Calculated properties

With r2SCAN, we obtain for an O atom (bonded to 2 In, 1 Ga and 1 Zn; 2.72 Å from the defect) at interstitial H (charge -1; as H on metal; nearest metals In at 1.8 Å, In at 1.9 Å, Ga at 2.9 Å, Ga at 3.0 Å and Ga at 3.1 Å) in amorphous In-Ga-Zn oxide (In:Ga:Zn = 3:2:1) (remark: not checked against measurements; a learned potential made the glass; usually not the lowest form at this charge; includes a lasting rearrangement of the glass; without the cell's charged background, about 0.2 eV higher per unit of positive charge; with the core hole its sign may differ) an initial-state ΔBE(O 1s) vs. the O mean in the defect-free film of -0.01 eV and a defect-induced initial-state shift in the O 1s binding energy of the same atom of 0.03 eV.